r2SCAN gives MoNbN in #156 a lattice constant a of 3.081 Å and a lattice constant c of 4.729 Å.

PBEsol gives Sn4CoFe in #97 a lattice constant a of 6.321 Å, a lattice constant c of 5.375 Å, a density of 9.117 g/cm³, a mean distance to the nearest neighbour of 2.705 Å and a shortest distance between two atoms of 2.687 Å.

r2SCAN predicts that barium orthotitanate in #14 has a lattice constant a of 6.148 Å, a lattice constant b of 7.682 Å, a lattice constant c of 11.87 Å and a β of the conventional cell of 117.4 °.

r2SCAN gives Pb3MgSe2Te2 in #160 a lattice constant a of 4.372 Å and a lattice constant c of 43.39 Å.

r2SCAN gives Au4Sc3 in #139 a lattice constant a of 3.584 Å, a lattice constant c of 21.16 Å, a density of 11.28 g/cm³, a mean distance to the nearest neighbour of 2.812 Å and a mean distance from Sc to its 5 nearest neighbours of 2.830 Å.

r2SCAN predicts that Nb substituting for Pd in delta-Al3Pd2 (1 in 18) has a lattice constant a of 4.230 Å, a lattice constant c of 5.200 Å, a mean distance from the doped site to its 11 nearest neighbours of 2.755 Å and a change in volume per atom of 1.332 %.

r2SCAN gives chalcopyrite CdSnAs2 in I-42d (remark: doubtful: the k-mesh, or the interpolation on it, may be too coarse) a lattice constant a of 6.200 Å and a lattice constant c of 11.86 Å. Measurements on it find a = 6.092 Å (chalcopyrite, X-ray diffraction).

r2SCAN predicts that O substituting for N in NiSrSiN in #129 (1 in 8) has a lattice constant a of 3.779 Å, a lattice constant c of 8.640 Å, a mean distance from the doped site to its nearest neighbour of 1.708 Å and a change in volume per atom of -0.429 %.

PBEsol predicts that MnGe4Se5 in I4 has a lattice constant a of 8.714 Å, a lattice constant c of 5.515 Å, a density of 5.870 g/cm³, a mean distance to the nearest neighbour of 2.690 Å and a shortest distance between two atoms of 2.667 Å.

r2SCAN predicts that Bi substituting for Pb (site 2 of 2) in SnTiPb2O6 in #146 (1 in 8) has a lattice constant a of 5.322 Å, a lattice constant c of 20.56 Å, a mean distance from the doped site to its 3 nearest neighbours of 2.109 Å and a change in volume per atom of -0.206 %.

r2SCAN gives AlCo3Y2Ge4 in #115 (remark: doubtful: the cells may be in different spin or electronic states, so their differences needn't come from the stated change) a lattice constant a of 4.021 Å and a lattice constant c of 10.07 Å.

r2SCAN predicts that N substituting for O (next to 1 Ti) in Ti2Sr3O6 in #139 (8.33% N) has a lattice constant a of 3.915 Å, a lattice constant c of 20.12 Å, a mean distance from the doped site to its nearest neighbour of 1.801 Å and a change in volume per atom of 0.589 %.

r2SCAN gives BaCoSeSO8 in Cm (remark: doubtful: two programs disagree under PBEsol) a lattice constant a of 8.182 Å, a lattice constant c of 7.840 Å and a β of the conventional cell of 96.29 °.

r2SCAN gives SnGe2Si5 in #111 a lattice constant a of 5.637 Å and a lattice constant c of 5.630 Å.

r²SCAN+D3(BJ) gives niobium diselenide in #63 a lattice constant a of 3.455 Å, a lattice constant b of 5.992 Å, a lattice constant c of 12.89 Å, a density of 6.246 g/cm³, a mean distance to the nearest neighbour of 2.597 Å and a mean distance from Nb to its 6 nearest neighbours of 2.597 Å. As measured, NbSe2 (4H) has a density of 6.46 g/cm³.

r2SCAN gives Zn5CdMg2O8 in #156 a lattice constant a of 3.277 Å and a lattice constant c of 21.18 Å.

r2SCAN gives Cu2B2SSe3 in #5 a lattice constant a of 10.74 Å, a lattice constant b of 5.264 Å and a lattice constant c of 5.167 Å.

r2SCAN predicts that Pd2LaBaP2 in #12 has a lattice constant a of 7.359 Å, a lattice constant b of 4.239 Å, a lattice constant c of 8.742 Å, a density of 6.710 g/cm³, a mean distance to the nearest neighbour of 2.721 Å and a mean distance from Ba to its 12 nearest neighbours of 3.399 Å.

HSE06+D3 predicts that SnLa2I2 in #164 has a lattice constant a of 4.625 Å, a lattice constant c of 11.07 Å, a density of 5.267 g/cm³, a mean distance to the nearest neighbour of 3.253 Å and a mean spacing of the layers of 11.07 Å.

r2SCAN gives Y3AsS2 in #71 a lattice constant a of 3.989 Å, a lattice constant b of 5.633 Å, a lattice constant c of 11.92 Å, a density of 5.030 g/cm³, a mean distance to the nearest neighbour of 2.810 Å and a shortest distance between two atoms of 2.808 Å.

HSE06 gives Cd substituting for Al in δ-lithium metaaluminate (1 in 10) a lattice constant a of 3.928 Å, a lattice constant c of 8.428 Å, a mean distance from the doped site to its 6 nearest neighbours of 2.143 Å and a change in volume per atom of 4.856 %.

r2SCAN gives Ge substituting for Al (site 2 of 2) in Al6GaBN8 in #115 (1 in 12) a lattice constant a of 6.126 Å, a lattice constant c of 4.263 Å, a mean distance from the doped site to its 4 nearest neighbours of 1.971 Å and a change in volume per atom of 0.888 %.

HSE06 predicts that As substituting for Bi (site 2 of 2) in BiY3O6 in #148 (1 in 4) has a lattice constant a of 9.614 Å, a lattice constant c of 11.49 Å, a mean distance from the doped site to its 6 nearest neighbours of 2.344 Å and a change in volume per atom of -1.072 %.

r2SCAN gives VNbTa3 in #12 a lattice constant a of 13.43 Å, a lattice constant b of 4.570 Å, a lattice constant c of 5.640 Å, a density of 13.31 g/cm³, a mean distance to the nearest neighbour of 2.739 Å and a β of the conventional cell of 98.22 °.